Calculated properties

Calculations on the exchange reaction W(CH3)F5(g) + Al(CH3)3(g) → W(CH3)2F4(g) + Al(CH3)2F(g) with ωB97X-D3(BJ) yield a length of the reacting W–F bond in the first reactant of 1.84 angstrom, a Mayer bond order of the reacting W-F bond in the first reactant of 1.07, a Hirshfeld atomic charge on tungsten in reactant 1 of 0.93 e, a length of the reacting Al–C bond in the second reactant of 1.96 angstrom, a Mayer's bond order for the reacting aluminum-carbon bond in the second-listed reactant of 1.05 and an Al Hirshfeld charge (reactant 2) of 0.59 e.